r2SCAN+rVV10 run on amorphous Ta2O5 with 4.7 OH/nm², reaction C4H9S* + H2 → BuSH + H* at a full inhibitor layer of butanethiol (bound by BuSH + OH* → C4H9S* + H2O; 3.1 per nm²), 1.27 nm² supercell (remark: one patch of a glass that a learned potential made; the slab has a lower form) finished: product-state length of the newly formed H–Ta bond = 1.76 Å